crystal; symmetry; observed; method; remark; formation energy per atom [eV atom⁻¹]
Zn3InAlSe3S3; P1, #1; -; r2SCAN; -; -0.92
Hf3GeSn2; P3m1; -; LAK; doubtful: it includes the strain energy of another functional's geometry; 0.20
PbRuTeO6; P312, #149; -; SevenNet-0 (machine-learned potential); -; -1.10
La3In2; Immm, #71; -; WC; doubtful: it includes the strain energy of another functional's geometry; -0.43
InAlS2; I212121; -; LDA; doubtful: it includes the strain energy of another functional's geometry; -0.74
Sr2CdBi2; Cmc21, #36; -; PET-MAD-S 1.6 (machine-learned potential); -; -0.90
Mg2La2Ag3AuAl2; C2, #5; -; SevenNet-0 (machine-learned potential); -; -0.38
SrSnS3; Pnma; -; r2SCAN; -; -1.24
Li3Nb3FeOs2Sn3; Imm2, #44; -; PBEsol; -; -0.30
ZrAu2In; Pmmm, #47; -; PBEsol; -; -0.43
CaThI6; C2/m; -; rVV10; -; -1.73
Mg2AlGaAs2O2; Pc, #7; -; HSE06; -; -1.44
NbV3O10; Pm, #6; -; r2SCAN+rVV10; doubtful: it includes the strain energy of another functional's geometry; -2.61
Zr6Ti4CuAg; I4/mmm, #139; -; PBEsol; -; -0.01
Os2AlInO8; P-1, #2; -; r2SCAN; doubtful; -1.67
MgGe3O4; I4mm; -; r2SCAN+rVV10; -; -1.47
SrZnInSi2; Imm2, #44; -; HSE06; -; -0.14
CsCu2BiCl6; R-3, #148; -; r2SCAN+D4; -; -1.17
BaSr2Lu4O9; R3, #146; -; r2SCAN; -; -3.51
Ga4N2PAs; R3m; -; r2SCAN+SOC; -; -0.23
Ca2CdSi; Fm-3m, #225; -; PET-OMAD-S (machine-learned potential); -; -0.38
Nb2Ti2GeSi; P4mm, #99; -; PBEsol; -; -0.62
Cu2GaBS4; I-4, #82; -; RPA@r2SCAN; -; -0.68
ZnSe; I4/m; ZnSe (F-43m): formation enthalpy -163 kJ/mol (298 K); SevenNet-l3i5 (machine-learned potential); -; -0.58
Na2ZrBr6; Fm-3m, #225; -; r2SCAN; -; -1.72
Li2CdGeSe2Te2; C2, #5; -; SevenNet-l3i5 (machine-learned potential); -; -0.65
Ta2Nb3VC6; P3m1; -; MACE-MPA-0 (machine-learned potential); -; -0.54
diindium pentatelluride(I); Cc, #9; In2Te5 (phase not stated): formation enthalpy -191.7 kJ/mol, or -0.2838 eV/atom; HSE06+D3(BJ); -; -0.26
GdSnAl3; I4mm, #107; -; SevenNet-l3i5 (machine-learned potential); -; -0.27
BaSiTeO6; P-6c2; -; MACE-MPA-0 (machine-learned potential); -; -2.28
GePtO4; I41md, #109; -; LDA; -; -1.47
Ag4Hg; Immm, #71; -; LDA; doubtful: it includes the strain energy of another functional's geometry; 0.03